Calculated properties

crystal, symmetry, case, method, remark, result
orthorhombic MgAlGaSe4, #16, 1 + 1 superlattice, TM, doubtful, reciprocal of the direction-averaged inverse hole effective mass 1.277 m₀
UAs2O6, C2/m, -, r²SCAN+D3(BJ), -, reciprocal of the direction-averaged inverse hole effective mass 1.323 m₀
trigonal SnPbMg2Se2Te2, #156, 2 + 2 superlattice, SG4, -, reciprocal of the direction-averaged inverse hole effective mass 0.750 m₀
Pb2Sb2O4ICl, Amm2, -, DFT-LDA, -, reciprocal of the direction-averaged inverse hole effective mass 3.321 m₀
AgGa3AsPSe2, Pm, 2 + 2 superlattice, HLE16, doubtful, reciprocal of the direction-averaged inverse hole effective mass 0.374 m₀
trigonal Rb2Pb2AsBi, #156, -, r²SCAN, -, reciprocal of the direction-averaged inverse hole effective mass 0.234 m₀; median energy of optical transitions 2.453 eV
tetragonal gadolinium vanadate, #141, -, optB88-vdW+U+SOC, doubtful, reciprocal of the direction-averaged inverse hole effective mass 5.047 m₀
orthorhombic TlKS, #62, -, r²SCAN, -, reciprocal of the direction-averaged inverse hole effective mass 1.863 m₀
tetragonal cadmium germanium nitride, #122, -, TM, doubtful, reciprocal of the direction-averaged inverse hole effective mass 0.271 m₀
monoclinic Ag4Si2TeSSe4, #8, 1 + 1 superlattice, GGA-PBEsol, -, reciprocal of the direction-averaged inverse hole effective mass 0.699 m₀; median energy of optical transitions 3.880 eV
tetragonal Bi2VSbO8, #82, 1 + 1 superlattice, DFT-LDA, -, reciprocal of the direction-averaged inverse hole effective mass 1.226 m₀
In2BrCl, P4/mmm, 1 + 1 superlattice, GGA-PBEsol, -, reciprocal of the direction-averaged inverse hole effective mass 0.222 m₀; isotropic shear modulus μ (Hill approximation) 5.76 GPa; Young's modulus (Voigt–Reuss–Hill average) 15.90 GPa; Poisson's ratio (Hill) 0.379